First-principles data

Calculations on a single P atom adsorbed on Cu(110) with r2SCAN+rVV10 yield an adatom–Cu bond length (shortest) at the lowest-barrier diffusion transition state of 2.17 Å, a perpendicular height at the transition state for the most favourable hop, referenced to the clean surface's highest atom of 0.93 Å, an atoms-in-molecules (AIM) charge at the saddle point of the minimum-barrier hop of -0.45 e and an abs(μ_spin) on the adatom (Hirshfeld, easiest-hop saddle) of 0.00 μ_B.